{"formula": "densified amorphous SiO2", "case": "reaction Si-O + H2 → Si-H + H-O of one molecule with one Si-O bond, at one 1.63 Å bond picked as typical, with the attacked Si bonded to 4 O, and the leaving O to 2 Si at an angle of 131° to the bond", "xc": "r2SCAN+rVV10", "remark": "barely checked against measurements; the glass is a bond-switching model; probably about 0.2 eV too low, to judge by coupled cluster on molecules; a higher saddle may lie on the way", "transition-state energy relative to the gas-phase molecule and pristine glass [eV]": 2.65, "energy barrier relative to the most stable pre-reaction complex at the bond [eV]": 2.69}
{"formula": "BPSG with an atomic ratio B:P:Si = 3:2:14 (modeled as Si28B6P4O75)", "case": "reaction P=O + H2 → P(H)-OH of one molecule with one P=O bond, one typical site, bond length 1.45 Å, first shell of attacked P: O at 1.45, 1.57, 1.57, 1.58 Å, first shell of double-bonded O: 1 P", "xc": "rev-vdW-DF2 on r2SCAN+rVV10 geometries", "remark": "barely checked against measurements; the glass is a bond-switching model; probably about 0.2 eV too low, to judge by coupled cluster on molecules", "transition-state energy relative to the gas-phase molecule and pristine glass [eV]": 2.10, "energy barrier relative to the most stable pre-reaction complex at the bond [eV]": 2.19}
{"formula": "a-GeS2", "case": "reaction Ge-S + HCl → Ge-Cl + H-S of one molecule with one Ge-S bond, site selected as typical, Ge–S distance 2.22 Å, first shell of 4 S for the attacked Ge and 2 Ge for the leaving S, Ge–S–Ge = 106°", "xc": "rev-vdW-DF2 on r2SCAN+rVV10 geometries", "remark": "barely checked against measurements; a learned potential made the glass; probably about 0.2 eV too low, to judge by coupled cluster on molecules", "transition-state energy relative to the gas-phase molecule and pristine glass [eV]": 0.76, "energy barrier relative to the most stable pre-reaction complex at the bond [eV]": 1.09}
{"formula": "Si42C10O64 model of amorphous silicon oxycarbide containing 9 at.% carbon and no hydrogen", "case": "reaction Si-O + HBr → Si-Br + H-O of one molecule with one Si-O bond, average of 3 typical bonds", "xc": "rev-vdW-DF2 on r2SCAN+rVV10 geometries", "remark": "barely checked against measurements; the glass is a bond-switching model; probably about 0.2 eV too low, to judge by coupled cluster on molecules; at some sites the attacked bond doesn't fully break", "transition-state energy relative to the gas-phase molecule and pristine glass [eV]": 1.90, "energy barrier relative to the most stable pre-reaction complex at the bond [eV]": 2.31}
{"formula": "amorphous SiC:H dielectric whose H atomic fraction is 42% (represented by Si40C44H60)", "case": "reaction Si-Si + H2S → Si-SH + H-Si of one molecule with one Si-Si bond, scission of a representative 2.47 Å Si–Si bond, attacked end attached to 3 C and 1 Si, leaving end to 3 C and 1 Si at 101°, 110° and 119° relative to the scissile bond", "xc": "rev-vdW-DF2 on r2SCAN+rVV10 geometries", "remark": "barely checked against measurements; the glass is a bond-switching model; probably about 0.2 eV too low, to judge by coupled cluster on molecules", "transition-state energy relative to the gas-phase molecule and pristine glass [eV]": 2.60, "energy barrier relative to the most stable pre-reaction complex at the bond [eV]": 0.55}